CuZnAl [F-43m], (210) surface by r²SCAN -> work function 4.19 eV
NaPtGa2 (001) [Pnma, #62] by r2SCAN+rVV10 -> work function 3.41 eV
YRh2 (110) [Fd-3m, #227] by r²SCAN -> work function 3.93 eV
La2SnSb2Te3 (001) [P4/nmm, #129] by r2SCAN+rVV10 -> work function 4.54 eV
Ti3Mo2Tc2 (001) [Cmcm, #63] by r²SCAN -> work function 4.63 eV
Ta5NbC6 (131) [C2/m, #12] by r²SCAN -> work function 3.57 eV
K3Sc4Te8 (001) [C2/m, #12] by r2SCAN+rVV10 -> work function 6.23 eV
SiC [Pa-3], (211) surface by r²SCAN -> work function 4.85 eV; vs expt.: SiC (phase not stated): work function 3.5 eV (apparent (Richardson) work function, thermionic emission)
Mo3Sb [P4/nmm], (001) surface by r²SCAN -> work function 4.84 eV
BaCo2P2 [I4/mmm], (103) surface, no spin by r²SCAN -> work function 3.45 eV
CsRh3O6 (001) [Cmcm, #63] by r²SCAN -> work function 2.63 eV
TiCoRh2 (212) [P4/mmm, #123] by r²SCAN -> work function 4.46 eV